First-principles data

Calculations on Ba4FeBi3O12 (Im-3m) with GGA-PBEsol (remark: doubtful) yield a N(E) within ~0.4 eV of EF of 0.118 states/eV per atom and a spin polarisation of the electronic states near the Fermi level of 9.71 %.

Calculations on a neutral N interstitial (N_i) in hexagonal scandium indium gallium nitride (Sc4InGaN2) (P-6m2, hexagonal) (cell size N_atoms = 32) with BEEF-vdW yield a N(E) within ~0.4 eV of EF of 0.470 states/eV per atom.

With HSE, we obtain for a (100) film of Th2NSbO (about 10 Å thick, with Hf for the outermost Th) an electron work function of 3.6 eV.

Calculations on a neutral vacant Sc site (Va_Sc) in rhombohedral Y3Sc2 intermetallic (R-3m, rhombohedral) (35-atom supercell, Y-rich conditions) with SOGGA11 (remark: doubtful: it includes the strain energy of another functional's geometry) yield an E_form of 1.4 eV.